HfO2 (Pca21), Ti on Hf's site next to Y on Hf's site, charge 0, spin 1/2, about C1 symmetry, nucleus: Hf with 7 O at 2.03 to 2.25 Å, 2.25 Å from the atom with the most spin by r2SCAN on HSE06 geometries (remark: hardly checked against measurements for such a metal; a lower, rearranged state exists; the electron may be partly the host's own; the isotropic part lacks core polarization) => isotropic component of the ¹⁷⁷Hf hyperfine tensor -10.4 MHz, axial part (A∥ − A_iso)/2 of the ¹⁷⁷Hf hyperfine tensor 0.24 MHz
ordered Hf0.5Zr0.5O2 (No. 7), (N_{O}–La_{Hf}) defect complex, polar orthorhombic phase, Hf and Zr in alternate (001) planes, charge +1, spin 1/2, on the O site with 2 Hf and 2 Zr at a mean 2.19 Å, about C1 symmetry, nucleus: Hf with 6 O at 1.97 to 2.27 Å and 1 N at 2.15 Å, 2.15 Å from the atom with the most spin by DD-PBE0 on HSE06 geometries (remark: this charge is never the stable one; the isotropic part lacks core polarization) => isotropic component of the ¹⁷⁷Hf hyperfine tensor -10.0 MHz, axial part (A∥ − A_iso)/2 of the ¹⁷⁷Hf hyperfine tensor -0.26 MHz
zircon-type hafnium silicate, (Y_{Hf}–Y_{Hf}) defect complex, charge 0, spin 1, about C2h symmetry, nucleus: Hf with 8 O at 2.10 to 2.30 Å, 4.14 Å from the atom with the most spin, mean of 2 alike by r2SCAN on HSE06 geometries (remark: the isotropic part lacks core polarization) => isotropic component of the ¹⁷⁷Hf hyperfine tensor -1.19 MHz, axial part (A∥ − A_iso)/2 of the ¹⁷⁷Hf hyperfine tensor 0.12 MHz